Q: What does DFT (r2SCAN) give for an O atom (bonded to 2 Ga and 1 Zn; 3.28 Å from the defect) (the lower in shift of 2 such) at an O vacancy (charge +2; the missing O was bonded to 3 Ga and 1 Zn; nearest metals Ga at 1.9 Å, Ga at 2.3 Å, Zn at 2.5 Å, Ga at 2.8 Å and Ga at 3.0 Å) in amorphous Ga-Zn-O with Ga:Zn = 5:1 (remark: not checked against measurements; a learned potential made the glass; includes a lasting rearrangement of the glass; without the cell's charged background, about 0.2 eV higher per unit of positive charge; with the core hole its sign may differ)?
A: The initial-state ΔBE(O 1s) vs. the O mean in the defect-free film is -0.33 eV and the initial-state oxygen 1s core-electron binding energy minus that of the same atom without the defect is -0.04 eV.

Task: estimate the DFT (r2SCAN) result for an O atom (bonded to 2 In and 1 Ga; 3.99 Å from the defect) at interstitial H (charge +1; as a hydroxyl; nearest metals Ga at 2.5 Å, Ga at 2.5 Å, In at 2.8 Å, In at 2.8 Å and Ga at 3.2 Å) in am-InGaZnO₄ (remark: not checked against measurements; a learned potential made the glass; includes a lasting rearrangement of the glass; without the cell's charged background, about 0.2 eV higher per unit of positive charge; with the core hole its sign may differ).
Answer: initial-state ΔBE(O 1s) vs. the O mean in the defect-free film -0.53 eV and initial-state oxygen 1s core-electron binding energy minus that of the same atom without the defect -0.15 eV

Task: estimate the DFT (r2SCAN) result for an O atom (bonded to 1 Ga and 2 Zn; 3.07 Å from the defect) at an O vacancy holding one H (charge -1; as H on metal; the missing O was bonded to 1 Ga and 2 Zn; nearest metals Ga at 1.7 Å, Zn at 2.0 Å, Zn at 2.3 Å, Zn at 2.8 Å and Ga at 3.6 Å) in amorphous Ga-Zn-O with Ga:Zn = 1:1 (remark: not checked against measurements; a learned potential made the glass; it may ionize in a larger cell; metals trap two of the electrons; without the cell's charged background, about 0.2 eV higher per unit of positive charge; with the core hole its sign may differ).
Answer: initial-state ΔBE(O 1s) vs. the O mean in the defect-free film -0.63 eV and initial-state oxygen 1s core-electron binding energy minus that of the same atom without the defect 0.12 eV

Task: estimate the DFT (r2SCAN) result for an O atom (neighbours Ga at 1.81 Å (which has 4 O), In at 2.14 Å (5 O), In at 2.17 Å (4 O); 3.38 Å from the defect) at an O vacancy (charge 0; the missing O was bonded to 3 In; nearest metals In at 1.8 Å, In at 2.0 Å, In at 2.5 Å, Zn at 3.4 Å and Ga at 3.5 Å) in amorphous In-Ga-Zn oxide (In:Ga:Zn = 2:3:1) (remark: not checked against measurements; a learned potential made the glass; with the core hole its sign may differ).
Answer: initial-state ΔBE(O 1s) vs. the O mean in the defect-free film -0.57 eV and initial-state oxygen 1s core-electron binding energy minus that of the same atom without the defect -0.45 eV

Task: estimate the DFT (r2SCAN) result for an O atom (bonded to 3 Ga; 2.82 Å from the defect) at an O vacancy holding one H (charge -1; as H on metal; the missing O was bonded to 3 Ga; nearest metals Ga at 1.8 Å, Ga at 1.8 Å, Ga at 2.6 Å, Ga at 3.4 Å and Ga at 3.5 Å) in amorphous In-Ga-O with In:Ga = 1:5 (remark: not checked against measurements; a learned potential made the glass; metals trap two of the electrons, and in HSE06 such forms are almost never as stable as charge +1; includes a lasting rearrangement of the glass; without the cell's charged background, about 0.2 eV higher per unit of positive charge; with the core hole its sign may differ).
Answer: initial-state ΔBE(O 1s) vs. the O mean in the defect-free film 0.35 eV and initial-state oxygen 1s core-electron binding energy minus that of the same atom without the defect 0.03 eV

Task: estimate the DFT (r2SCAN) result for an O atom (bonded to 1 In and 2 Ga; 2.00 Å from the defect) at an O vacancy (charge +2; the missing O was bonded to 3 Ga; nearest metals Ga at 1.7 Å, Ga at 2.3 Å, Ga at 2.3 Å, Ga at 3.4 Å and Ga at 3.6 Å) in amorphous phase of In-Ga-Zn-O with 1:4:1 cation stoichiometry (remark: not checked against measurements; a learned potential made the glass; without the cell's charged background, about 0.2 eV higher per unit of positive charge; with the core hole its sign may differ).
Answer: initial-state ΔBE(O 1s) vs. the O mean in the defect-free film 0.23 eV and initial-state oxygen 1s core-electron binding energy minus that of the same atom without the defect 0.58 eV

Task: estimate the DFT (r2SCAN) result for an O atom (bonded to 2 In and 2 Zn; to 1 In and 2 Zn without the defect; 3.32 Å from the defect) at interstitial H (charge -1; as a hydroxyl; nearest metals Zn at 2.4 Å, Zn at 2.5 Å, Zn at 2.8 Å, Zn at 2.8 Å and Zn at 2.8 Å) in amorphous In-Zn-O with In:Zn = 1:1 (remark: not checked against measurements; a learned potential made the glass; it may ionize in a larger cell; metals trap two of the electrons, and in HSE06 such forms are almost never as stable as charge +1; without the cell's charged background, about 0.2 eV higher per unit of positive charge; with the core hole its sign may differ).
Answer: initial-state ΔBE(O 1s) vs. the O mean in the defect-free film 0.09 eV and initial-state oxygen 1s core-electron binding energy minus that of the same atom without the defect 0.14 eV

Q: What does DFT (r2SCAN) give for an O atom (bonded to 4 In; 3.98 Å from the defect) at interstitial H (charge +1; as a hydroxyl; nearest metals In at 2.6 Å, Ga at 2.6 Å, Ga at 2.7 Å, In at 2.9 Å and In at 2.9 Å) in amorphous In-Ga-O with In:Ga = 3:1 (remark: not checked against measurements; a learned potential made the glass; without the cell's charged background, about 0.2 eV higher per unit of positive charge; with the core hole its sign may differ)?
A: The initial-state ΔBE(O 1s) vs. the O mean in the defect-free film is 0.71 eV and the initial-state oxygen 1s core-electron binding energy minus that of the same atom without the defect is 0.26 eV.